{"formula": "V2SiO5", "sg": "Fddd", "xc": "r²SCAN+DMFT on the frontier bands at 600 K, paramagnetic", "gap of the paramagnet by DMFT on the frontier bands [eV]": 2.2, "lasting local moment by DMFT on the frontier bands [μB]": 2}
{"formula": "Mg5 O6 V1", "sg": "#12", "xc": "r²SCAN+DMFT on the frontier bands at 600 K, paramagnetic", "gap of the paramagnet by DMFT on the frontier bands [eV]": 6.53, "lasting local moment by DMFT on the frontier bands [μB]": 3}
{"formula": "HoCrO4", "sg": "I41/amd", "xc": "r²SCAN+DMFT on the frontier bands at 600 K, paramagnetic", "remark": "4f levels left out; 4f moments left out", "gap of the paramagnet by DMFT on the frontier bands [eV]": 2.48, "lasting local moment by DMFT on the frontier bands [μB]": 1}